Calculations on Dy-site Nb in Dy2O3 [Ia-3] (on the 8a site with 6 O neighbours at a mean 2.28 Å, with the pure elements as reservoirs) with r2SCAN with HSE06 band edges (remark: the guest's 4f shell is frozen; not checked against measurements) yield a midgap formation energy of 1.57 eV and a thermodynamically stable charge state at EF = E_VBM + Eg/2 of 2 e. With PBE0-D3(BJ)/SMD//B3LYP-D4, we obtain for the breaking of the Sn-O bond by aqueous F⁻ in tin silicate modeled as the cluster Sn(OH)3-OSi(OH)3 (3 further explicit waters, etchant at 1 mol/L, a path on which the metal first binds the new group) (remark: this method missed its lab check; includes the metal's uptake of water; the metal may hold too few waters; forms with a further bridge, which can be much lower, were left out) a ΔGRC relative to isolated reactants (T = 25 °C) of -47.5 kJ mol⁻¹. With HSE06 at r2SCAN's lattice, we obtain for Li on Ga's site next to N on O's site in beta-Ga2O3 [C2/m] (charge +3, at a 4-fold site of Ga and a 3-fold site of O, C1 symmetry, local vibrational mode: the highest of 3, mainly a stretch of O-N) (remark: its lab check passed, but had no case like this) a ν_harm of 1508 cm^-1. With hybrid DFT (HSE06), we obtain for O-site S next to H in an interstitial position in m-HfO2 (in its lowest form at each charge) (remark: not checked against measurements) a thermodynamic transition level ε(+3/+1) relative to the valence band maximum at a hydrostatic volumetric strain of -1.5% of 1.809 eV, a thermodynamic transition level ε(+3/+1) relative to the valence band maximum at a hydrostatic volumetric strain of +1.5% of 1.898 eV, a CTL (+3/+1) referenced to the valence band edge, -2% in-plane biaxial strain on (001) of 1.996 eV, a CTL (+3/+1) referenced to the valence band edge, +2% in-plane biaxial strain on (001) of 1.791 eV, a thermodynamic transition level ε(+3/+1) relative to the valence band maximum, uniaxial stress along [100] giving -1% strain of 1.850 eV and a thermodynamic transition level ε(+3/+1) relative to the valence band maximum, uniaxial stress along [100] giving +1% strain of 1.853 eV.